Computed values

| Formula | Symmetry | Theory | Calculated bandgap [eV] |
|---|---|---|---|
| Cd1 S2 Zn1 | Cm | HSE06@PBE | 2.53 |